Simulation summary

formula	symmetry	method	remark	energy of mixing ΔE_mix (reference states: SiO₂ and GeO₂, both in space group P6222) [meV per atom]
Si₂GeO₆	C222	DFT (r2SCAN)	doubtful: the cell and its end members may not have kept one structure	3.657